{"formula": "monoclinic NaICl2", "sg": "C2/c", "case": "+2% biaxial strain in the (001) plane", "xc": "DFT-r2SCAN", "remark": "without LO-TO splitting", "highest optical phonon frequency at Γ [cm⁻¹]": 261}
{"formula": "trigonal MnV3Se8", "sg": "P-3m1", "xc": "rVV10", "cell volume per atom [Å³/atom]": 21.1}
{"formula": "orthorhombic Fe2Rh4SnPb", "sg": "Cmmm", "xc": "DFT-PBEsol", "energy relative to the composition-weighted average of FeRh2Sn and FeRh2Pb in their I4/mmm forms [meV/atom]": 2.097, "νH": 0.345, "polycrystalline longitudinal sound velocity [km/s]": 4.913, "aggregate shear-wave velocity VS [km/s]": 2.389, "ΘD (elastic) [K]": 324.4}
{"formula": "orthorhombic TaPt2", "sg": "Immm", "xc": "RPA@r2SCAN", "total energy with respect to the I4/mmm structure [meV/atom]": 11.54}
{"formula": "hexagonal KCdSb", "sg": "P6_3/mmc", "xc": "DFT-r2SCAN", "direction-averaged hole mass mh (harmonic mean) [m_e]": 0.080}
{"formula": "trigonal BaAl2H2", "sg": "P-3m1", "xc": "DFT-r2SCAN", "E_f [eV/atom]": -0.43}
{"formula": "tetragonal AsTaO4", "sg": "I4_1/a", "xc": "MACE-MPA-0+D3(BJ) (machine-learned potential)", "cell volume per atom [Å³/atom]": 10.8}
{"formula": "tetragonal ScAl2N3", "sg": "I-4m2", "xc": "TPSS", "electron band mass [m_e]": 0.46}